Simulation summary

Eu-Al compound EuAl3 (P6_3/mmc), (10-10) surface by r2SCAN meta-GGA -> work function Φ 3.22 eV